DFT results

Within r2SCAN+rVV10, the ligand transfer O* + SF4 → O-SF3* + F*, which hands F to a top Sc atom (originally bonded to 5 O) on bare bixbyite Sc2O3(111) (1.67 nm² cell) is found to have a r(F-Sc) at the TS, bond formed of 2.31 Å, a r(S-O) at the TS, bond formed of 1.76 Å, an interatomic S-F distance in the activated complex (bond cleaved by the reaction) of 2.03 Å and a lower bound on the barrier's imaginary frequency along the reaction coordinate at the transition state of 83 cm-1.